1. Fe4CoIr (C2/m): DFT (r2SCAN) magnetisation 2.27 T, spin polarisation at Fermi level -42 %
2. Rb3BiPu3Se8 (C2/m): r²SCAN+rVV10 magnetisation 0.33 T, spin polarisation at Fermi level 100 %
3. CsIn2NpCl6 (R3): r²SCAN+U magnetisation 0.13 T
4. Ni2TaGa (P63/mmc): DFT (r2SCAN) magnetisation 0.047 T, spin polarisation at Fermi level 22 %
5. ZrW2Fe9 (R-3m): DFT (r2SCAN) magnetisation 1.52 T, spin polarisation at Fermi level 16 %
6. CsAmSe2 (P63/mmc): r²SCAN+rVV10 magnetisation 0.52 T, spin polarisation at Fermi level 100 %
7. Cs4ReO5 (I4): r²SCAN+rVV10 magnetisation 0.051 T
8. K3ScCr2Se6 (C2/m): DFT (r2SCAN) magnetisation 0.24 T
9. Fe2Ni6Rh (C2/m): DFT (r2SCAN) magnetisation 1.29 T, spin polarisation at Fermi level -62 %
10. Zr6MnSi2 (P-62m): DFT (r2SCAN) magnetisation 0.14 T, spin polarisation at Fermi level 44 %
11. TiWMoMn (F-43m): DFT (r2SCAN) magnetisation 0.14 T, spin polarisation at Fermi level -61 %
12. RbSrVBr6 (P-31c): r²SCAN+U+rVV10 magnetisation 0.072 T